We ran r²SCAN+rVV10 on Gd₂TeI₂ (R3̄m, no. 166) and found that its Gd spin moment magnitude (with SOC) is 7.12 μB.
When TiAu3Zn2 (P4/mmm) is calculated with r²SCAN, the Ti spin moment magnitude (with SOC) is 0.78 μB.
When GaTa₂V₂Se₈ (Imm2, no. 44) is calculated with r²SCAN, the Ta spin moment magnitude (with SOC) is 0.23 μB and the total spin moment (SOC included) is 0.99 μB per formula unit.
When Ca₃Ce₂UAs₆ (C2/m, no. 12) is calculated with r²SCAN+rVV10, the Ce spin moment magnitude (with SOC) is 0.61 μB and the U spin moment magnitude (with SOC) is 1.44 μB.
When CrNi₆Au (P4/mmm, no. 123) is calculated with r²SCAN, the Cr spin moment magnitude (with SOC) is 2.49 μB and the total spin moment (SOC included) is 2.41 μB per formula unit.
We ran r²SCAN+rVV10 on Tl₃MnSb₂Se₆ (C2/m, no. 12) and found that its Mn spin moment magnitude (with SOC) is 4.23 μB and its total spin moment (SOC included) is 4.10 μB per formula unit.
When Gd₂GaSbO₇ (Imma, no. 74) is calculated with r²SCAN, the Gd spin moment magnitude (with SOC) is 6.80 μB.
We ran r²SCAN+rVV10 on NH₄OsCl₆ (P1̄, no. 2) and found that its Os spin moment magnitude (with SOC) is 1.54 μB.
When Rb3La3USe8 (R-3m) is calculated with r²SCAN+rVV10, the U spin moment magnitude (with SOC) is 1.86 μB.
When Ca3YPu2N6 (C2/m) is calculated with r²SCAN, the Pu spin moment magnitude (with SOC) is 3.18 μB, the N spin moment magnitude (with SOC) is 0.13 μB and the total spin moment (SOC included) is 6.70 μB per formula unit.
When CrRh₆Ir₂ (C2/m, no. 12) is calculated with r²SCAN, the Cr spin moment magnitude (with SOC) is 2.32 μB.
We ran r²SCAN on NaAm(CO₃)₂ (Pmc2₁, no. 26) and found that its Am spin moment magnitude (with SOC) is 5.39 μB.
We ran r²SCAN on RbYb(SO4)2 (P2/c) and found that its Yb spin moment magnitude (with SOC) is 0.85 μB and its total spin moment (SOC included) is 0.92 μB per formula unit.
When KPb₂MoF₈ (P2/m, no. 10) is calculated with r²SCAN+U, the Mo spin moment magnitude (with SOC) is 1.77 μB.
When Pb₈MnFe₂F₂₄ (P2₁/c, no. 14) is calculated with r²SCAN+U, the Mn spin moment magnitude (with SOC) is 4.18 μB, the Fe spin moment magnitude (with SOC) is 4.06 μB and the total spin moment (SOC included) is 5.00 μB per formula unit.
When Tl₂MnCl₄ (P2₁/m, no. 11) is calculated with r²SCAN+U+rVV10, the Mn spin moment magnitude (with SOC) is 4.28 μB.
We ran r²SCAN+rVV10 on Sr2MnGaTe5 (Cmc21) and found that its Mn spin moment magnitude (with SOC) is 4.18 μB and its total spin moment (SOC included) is 4.06 μB per formula unit.
When CePuO5 (C2/c) is calculated with r²SCAN+U, the Pu spin moment magnitude (with SOC) is 1.64 μB and the total spin moment (SOC included) is 1.86 μB per formula unit.
We ran r²SCAN on ordered Hf₀.₂Ti₀.₈In (P4/mmm, no. 123) and found that its Ti spin moment magnitude (with SOC) is 0.87 μB.
We ran r²SCAN on Rb₂TlPbF₆ (C2, no. 5) and found that its Tl spin moment magnitude (with SOC) is 0.18 μB.
We ran r²SCAN on ScZr₂Au (Immm, no. 71) and found that its Zr spin moment magnitude (with SOC) is 0.26 μB.
We ran r²SCAN+U+rVV10 on CuFeI₂Cl₂ (P1, no. 1) and found that its Fe spin moment magnitude (with SOC) is 3.72 μB.
When ZrTaMnFe (F-43m) is calculated with r²SCAN, the Mn spin moment magnitude (with SOC) is 0.21 μB and the Fe spin moment magnitude (with SOC) is 0.90 μB.
When AgBiCoF₆ (P3̄1c, no. 163) is calculated with r²SCAN+U, the Co spin moment magnitude (with SOC) is 2.64 μB.
When denningite-type CuMnTe₄O₁₀ is calculated with r²SCAN+U, the Cu spin moment magnitude (with SOC) is 0.69 μB and the Mn spin moment magnitude (with SOC) is 4.32 μB.
When VTe₃ (P2₁/c, no. 14) is calculated with r²SCAN+rVV10, the V spin moment magnitude (with SOC) is 1.93 μB.
When Sc₂CrRe₃ (R3̄m, no. 166) is calculated with r²SCAN, the Cr spin moment magnitude (with SOC) is 2.16 μB.
We ran r²SCAN on FePdPt (C2/c, no. 15) and found that its Fe spin moment magnitude (with SOC) is 3.39 μB, its Pd spin moment magnitude (with SOC) is 0.27 μB, its Pt spin moment magnitude (with SOC) is 0.33 μB and its total spin moment (SOC included) is 3.83 μB per formula unit.
When Pu₂O(PO₄)₂ (Cmce, no. 64) is calculated with r²SCAN, the Pu spin moment magnitude (with SOC) is 3.26 μB and the total spin moment (SOC included) is 7.69 μB per formula unit.
When Ba₂MnTeO₆ (Fm3̄m, no. 225) is calculated with r²SCAN+U, the Mn spin moment magnitude (with SOC) is 4.22 μB.
When Hf₃FeSi₃ (C2/m, no. 12) is calculated with r²SCAN, the Fe spin moment magnitude (with SOC) is 1.44 μB.
When AgNiAuF₆ (P3̄1c, no. 163) is calculated with r²SCAN+U, the Ni spin moment magnitude (with SOC) is 1.75 μB, the Au spin moment magnitude (with SOC) is 0.90 μB and the F spin moment magnitude (with SOC) is 0.15 μB.